1. rhombohedral NbSiC2 (space group R3m), Bi incorporated on the Si sublattice (Bi_Si), substituted fraction x = 1/7: GGA-PBEsol density of electronic states g(E) within roughly 0.4 eV on either side of the Fermi level 0.385 states/eV per atom
2. rhombohedral TiZrCSe (space group R3m), S incorporated on the Se sublattice (S_Se), substituted fraction x = 1/7: GGA-PBEsol density of electronic states g(E) within roughly 0.4 eV on either side of the Fermi level 0.375 states/eV per atom
3. hexagonal CuLaSi (space group P63/mmc): GGA-PBEsol density of electronic states g(E) within roughly 0.4 eV on either side of the Fermi level 0.619 states/eV per atom
4. hexagonal WNbS2Se2 (space group P-6m2): LDA (remark: doubtful) density of electronic states g(E) within roughly 0.4 eV on either side of the Fermi level 0.415 states/eV per atom
5. monoclinic Ti5CN4 (space group C2/m): r²SCAN density of electronic states g(E) within roughly 0.4 eV on either side of the Fermi level 0.344 states/eV per atom
6. orthorhombic NbTaCN (space group Pmm2): r²SCAN density of electronic states g(E) within roughly 0.4 eV on either side of the Fermi level 0.512 states/eV per atom
7. Sn2TaS3Se3, Te incorporated on the S sublattice (Te_S) (site 1 of 3) in a sheet, substituted fraction x = 1/9: r²SCAN density of electronic states g(E) within roughly 0.4 eV on either side of the Fermi level 0.232 states/eV per atom
8. Co2NiCu (space group Pmm2): GGA-PBEsol density of electronic states g(E) within roughly 0.4 eV on either side of the Fermi level 1.090 states/eV per atom, near-E_F spin polarization -69.74 %, largest local spin magnetic moment μ_spin 1.740 μ_B, arithmetic mean of the Voigt and Reuss shear moduli 86.46 GPa, Hill-averaged Young's modulus 228.7 GPa, Poisson's ratio (Voigt–Reuss–Hill average) 0.323
9. trigonal Si2CGe (space group P3m1), P incorporated on the Ge sublattice (P_Ge), substituted fraction x = 1/9: GGA-PBEsol density of electronic states g(E) within roughly 0.4 eV on either side of the Fermi level 0.240 states/eV per atom
10. hexagonal Fe6AsP2 (space group P-6): revPBE density of electronic states g(E) within roughly 0.4 eV on either side of the Fermi level 0.944 states/eV per atom, near-E_F spin polarization -65.92 %, largest local spin magnetic moment μ_spin 2.182 μ_B
11. trigonal NbSSe (space group P-3m1), Fe incorporated on the Nb sublattice (Fe_Nb), substituted fraction x = 1/8: rev-vdW-DF2 (remark: doubtful) density of electronic states g(E) within roughly 0.4 eV on either side of the Fermi level 0.489 states/eV per atom
12. monoclinic VNbTa4C4 (space group C2/m): revTPSS density of electronic states g(E) within roughly 0.4 eV on either side of the Fermi level 0.375 states/eV per atom
13. trigonal ordered NbS1.5Se0.5 (space group P3m1), Ta incorporated on the Nb sublattice (Ta_Nb) (next to 6 S), substituted fraction x = 1/8: PBE+D3(BJ) (remark: doubtful) density of electronic states g(E) within roughly 0.4 eV on either side of the Fermi level 0.670 states/eV per atom
14. C16 NiZr2: PW91 density of electronic states g(E) within roughly 0.4 eV on either side of the Fermi level 1.175 states/eV per atom
15. trigonal W8Ti2ZrHf (space group P3m1), neutral W-on-Ti antisite (W_Ti) (next to 3 Ti, 12 W and 1 Zr), 36-atom simulation cell: r²SCAN+rVV10 density of electronic states g(E) within roughly 0.4 eV on either side of the Fermi level 0.510 states/eV per atom
16. TaSn2S5Se, neutral Se vacancy in a sheet, 36-atom cell: GGA-PBEsol density of electronic states g(E) within roughly 0.4 eV on either side of the Fermi level 0.175 states/eV per atom
17. CoTe (space group P63/mmc), (11-20) surface, 7.9 Å film: GGA-PBEsol density of electronic states g(E) within roughly 0.4 eV on either side of the Fermi level 0.974 states/eV per atom
18. trigonal MoTaN2 (space group P3m1), neutral N vacancy (V_N) (site 3 of 4), 32-atom simulation cell: vdW-DF-C09 density of electronic states g(E) within roughly 0.4 eV on either side of the Fermi level 0.337 states/eV per atom
19. Sn2S3Te (space group Imm2): GGA-PBEsol density of electronic states g(E) within roughly 0.4 eV on either side of the Fermi level 0.171 states/eV per atom
20. orthorhombic VMo2WS8 (space group Pmm2), As incorporated on the S sublattice (As_S) (next to 1 Mo and 2 W), 12.5% As doping: vdW-DF-C09 (remark: doubtful) density of electronic states g(E) within roughly 0.4 eV on either side of the Fermi level 0.463 states/eV per atom
21. tetragonal Al2CuNi (space group P4/mmm): LDA density of electronic states g(E) within roughly 0.4 eV on either side of the Fermi level 0.231 states/eV per atom
22. PtPd3Ge2Si2 (space group Pm): GGA-PBE density of electronic states g(E) within roughly 0.4 eV on either side of the Fermi level 0.269 states/eV per atom
23. trigonal Zr4Hf2CN5 (space group P3m1), neutral Zr vacancy (V_Zr) (site 4 of 4), 36-atom simulation cell: GGA-PBE density of electronic states g(E) within roughly 0.4 eV on either side of the Fermi level 0.262 states/eV per atom
24. tetragonal Pb2HfBa3O9 (space group P4/mmm), neutral O vacancy (V_O) (site 4 of 4), 30-atom simulation cell: GGA-PBEsol (remark: doubtful: the average over energy may be far from the value at the Fermi level itself, and can even change the other way) density of electronic states g(E) within roughly 0.4 eV on either side of the Fermi level 0.058 states/eV per atom